Calculated properties

Within r2SCAN, Mg3Pt2Y [C2/m] is found to have a R at λ = 450 nm of 50 %, a R at λ = 550 nm of 63 %, a R at λ = 633 nm of 63 % and a R at λ = 650 nm of 64 %.

Within r2SCAN, As2Rh3 [P-4m2] is found to have an imaginary part of the interband dielectric function at 3 eV of 16 and an imaginary part of the interband dielectric function at 5 eV of 8.2.

Within r2SCAN, La2Au15Sn2 [R-3m] is found to have a density of states at the Fermi level with spin-orbit coupling of 0.44 per eV per atom.

Within HSE06, Cu11Mg4O15 [Pm] is found to have a calculated minimum vertical gap between the valence and conduction bands of 3.06 eV.

Within r²SCAN+U+rVV10, MnSO4·4H2O [P2_1/c] is found to have a dNN(H–O) of 0.97 Å, a dNN(S–O) of 1.47 Å and a dNN(Mn–O) of 2.15 Å.

CeNi4Al [Cmmm] was studied in r2SCAN, where its net magnetic moment μ equals 0.06 Bohr magnetons per atom.

Within r2SCAN, Ir7La3Ni2 [R-3m] is found to have a ρλ figure of merit along the worst transport axis of 17.9 ×10⁻¹⁶ Ω m².

Cu2GdO2Te2Y [P4mm] was studied in r2SCAN, where its number of electrons in occupied 5d states per Gd atom equals 1.4, its centre of gravity of the occupied Gd 5d states with respect to the top of the valence band equals -4.72 eV, its number of electrons in occupied 4f states per Gd atom equals 7.1, its centre of gravity of the occupied Gd 4f states with respect to the top of the valence band equals -5.27 eV, its number of electrons in occupied 4d states per Y atom equals 1.4 and its centre of gravity of the occupied Y 4d states with respect to the top of the valence band equals -4.75 eV.

Hf2TiNi3PdAs4 [Pm] was studied in HSE06, where its calculated band gap equals 0.00 eV.

AlMgY3 [Cmcm] was studied in r2SCAN, where its elastic tensor component C44 equals 57.6 GPa, its elastic tensor component C55 equals 24.4 GPa and its elastic tensor component C66 equals 56.9 GPa.

LaPdCuGa2 [P4/nmm] was studied in r2SCAN, where its density equals 7.81 g/cm3.

Within r2SCAN, Sc3Cu2Ga7 [R-3m] is found to have a Sc 3d partial density of states at the Fermi level per eV per Sc atom of 0.75, a Cu 3d partial density of states at the Fermi level per eV per Cu atom of 0.055, a Ga 4s partial density of states at the Fermi level per eV per Ga atom of 0.021 and a Ga 4p partial density of states at the Fermi level per eV per Ga atom of 0.14.

Within HSE06, Sr6AlMo3O14 [C2] is found to have a magnitude of the largest Mo magnetic moment within atomic spheres of 1.32 μB.

Cl6Ge2KNa [C2/c] was studied in r²SCAN+rVV10, where its Vzz(K) equals -0.48 ×10²¹ V/m², its EFG asymmetry (K) equals 0.08, its abs(CQ) for K equals 0.700 MHz, its highest nuclear quadrupole resonance frequency of potassium equals 0.350 MHz, its Vzz(Na) equals 0.67 ×10²¹ V/m² and its EFG asymmetry (Na) equals 0.86.

Within r2SCAN, CuHfScZn [P4mm] is found to have a R at λ = 450 nm of 45 %, a R at λ = 550 nm of 48 %, a R at λ = 633 nm of 51 % and a R at λ = 650 nm of 52 %.

BrDyHI [R3m] was studied in r²SCAN+rVV10 (remark: 4f levels left out), where its energy above hull (E_hull) equals 7 meV/atom, its density equals 6.38 g/cm3 and its DFT+SOC formation energy equals -1.566 eV per atom.

Within r2SCAN, O6SnSr2Y [P2_1/c] is found to have a mean Bader charge on strontium atoms of 1.62 e, a mean Bader charge on yttrium atoms of 2.20 e, a mean Bader charge on tin atoms of 2.56 e and a mean Bader charge on oxygen atoms of -1.33 e.

Within r2SCAN, Al2Cu2HfNi2Zr [P-4m2] is found to have a real part of the relative permittivity at 633 nm of 2.1 and an imaginary permittivity ε″ at 633 nm of 13.

Within r2SCAN, O7P2Se [Pa-3] is found to have a splitting of the top two valence bands of 0.00 eV.

Within r2SCAN, FeNb2V3 [P6_3/mmc] is found to have a minimum V–V interatomic distance of 2.48 Å, a dNN(V–Fe) of 2.49 Å and a dNN(Nb–V) of 2.87 Å.

Within r²SCAN+rVV10, F9H3Pa [Cc] is found to have a mean Bader charge on protactinium atoms of 3.32 e, a mean Bader charge on hydrogen atoms of 0.76 e and a mean Bader charge on fluorine atoms of -0.62 e.

Within r²SCAN+rVV10 shifted to the HSE06 gap, Ag2Br3CdI [P1] is found to have a RI (long-wavelength limit) of 2.00, a high-frequency relative permittivity of 4.02, a n at 589 nm of 2.08, a static electronic birefringence of 0.024, a refractive-index anisotropy at 589 nm of 0.031 and a reciprocal dispersive power of 15.

Within HSE06, CdCsPuS3 [Cmcm] is found to have a calculated band gap of 2.35 eV.

Co6FePt [C2/m] was studied in r2SCAN, where its elastic tensor component C46 equals 0.5 GPa.

In21Pd10Th4 [C2/m] was studied in r2SCAN, where its ⟨V_Bader⟩(Th) equals 24.4 Å^3, its ⟨V_Bader⟩(Pd) equals 21.1 Å^3 and its ⟨V_Bader⟩(In) equals 21.1 Å^3.

Within r2SCAN, KDP-type AsH6NO4 is found to have a number of electrons in occupied 4p states per As atom of 1.2, a centre of gravity of the occupied As 4p states with respect to the top of the valence band of -4.10 eV, a number of electrons in occupied 2p states per O atom of 5.0 and a centre of gravity of the occupied O 2p states with respect to the top of the valence band of -1.87 eV.

Au2Zn5 [C2/c] was studied in r2SCAN, where its absorption cross section per unit volume of a small sphere in water from 400 to 700 nm equals 14 μm²/μm³ and its absorption cross section per unit volume of a small sphere in water from 700 to 1350 nm equals 2.0 μm²/μm³.

Within r²SCAN+rVV10, Cu3NaTe4Ti [P-43m] is found to have a Vzz(Na) of 0.00 ×10²¹ V/m², a Vzz(Cu) of -1.03 ×10²¹ V/m², an EFG asymmetry (Cu) of 0.00, an abs(CQ) for Cu of 5.49 MHz, a highest nuclear quadrupole resonance frequency of copper of 2.74 MHz and a Vzz(Ti) of 0.00 ×10²¹ V/m².

CrF8Sr2 [C2/m] was studied in r²SCAN+U, where its electron effective mass along the c axis equals 5.8 m₀.

F5Sb [C2/c] was studied in r²SCAN+rVV10, where its shear modulus equals 16.6 GPa, its Young's modulus E equals 39.7 GPa, its Poisson's coefficient ν equals 0.20, its density equals 4.49 g/cm3, its K equals 19.1 GPa and its AU equals 2.1.

Within r2SCAN, Gd6MnS14Si2 [P3] is found to have a ⟨V_Bader⟩(Gd) of 16.6 Å^3, a ⟨V_Bader⟩(Mn) of 11.0 Å^3, a ⟨V_Bader⟩(Si) of 5.3 Å^3 and a ⟨V_Bader⟩(S) of 26.3 Å^3.

B4Ta2Ti [Immm] was studied in r2SCAN, where its real part of the relative permittivity at 633 nm equals 2.1 and its imaginary permittivity ε″ at 633 nm equals 21.